Simulation summary

PdPt3Bi4 [P-3m1]
functional: DFT (PBEsol)
ΔH_f: -0.28 eV/atom

BaB2S [P4/mmm]
functional: r²SCAN+rVV10
ΔH_f: -1.24 eV/atom

RuAsP [P2_12_12_1]
functional: DFT (r2SCAN)
ΔH_f: -0.55 eV/atom

CuIn15WSi7O40 [Pm]
functional: r²SCANh
ΔH_f: -2.16 eV/atom

Nb3Ir5 [I4/mmm]
functional: BEEF-vdW
ΔH_f: -0.56 eV/atom

GaSi3C3N [Pm]
functional: DFT (r2SCAN)
ΔH_f: -0.40 eV/atom

Ba6Cm2Mo3O18 [P-1]
functional: r²SCAN+U
ΔH_f: -2.88 eV/atom

ZnBe(CN2)2 [I2_12_12_1]
functional: DFT (r2SCAN)
ΔH_f: -0.35 eV/atom

Ag8Cu7InAl16S32 [Cm]
functional: r²SCANh
ΔH_f: -0.92 eV/atom

ZnGa2SiP4 [I-42m]
functional: DFT (r2SCAN)
ΔH_f: -0.46 eV/atom

PrClF2 [R-3m]
functional: r²SCAN+rVV10
ΔH_f: -3.91 eV/atom

CuAlTe2 [Pmc21]
functional: DFT (r2SCAN)
ΔH_f: -0.41 eV/atom